{"formula": "MgSnGeO5", "sg": "C2/c", "xc": "SevenNet-l3i5 (machine-learned potential)", "V/N [Å3/atom]": 12.3}